hexagonal RbZnF3 (P63/mmc) / DFT-HSE06 / theoretical minimum direct band gap 6.74 eV / theoretical energy gap including spin-orbit interaction 6.73 eV
NaCu6O8 (Fm-3m) / DFT-r2SCAN / incompressibility 139 GPa
IrGe2 (I41/acd) / DFT-r2SCAN / volume 16.4 Å^3/atom
BaSrTh2Sc4Pt2Ge2N2 (P4/nmm) / DFT-r2SCAN / incompressibility 69 GPa
Sc2W3N6 (P63/mcm) / DFT-r2SCAN / volume 10.8 Å^3/atom
Ca4Fe5Ni6 (P-62m) / DFT-r2SCAN / density 5.21 g/cm3 / cohesive energy 3.93 eV/atom / density of states at the Fermi level 0.551 per eV per atom
Ce3(PO4)4 (P-1) / r2SCAN+U / heat of formation -3.00 eV/atom
Mg12SbTe10I (Pmm2) / DFT-HSE06 / theoretical Eg 2.46 eV
Fe3CoAs8 (P2/m) / DFT-r2SCAN / heat of formation -0.17 eV/atom
Pt4CuAl (P2/m) / DFT-r2SCAN / theoretical Eg 0.00 eV
Fe2Ni2S (I4/m) / DFT-r2SCAN / volume 14.0 Å^3/atom
KBa3Hf2NbO10 (Amm2) / DFT-r2SCAN / heat of formation -3.32 eV/atom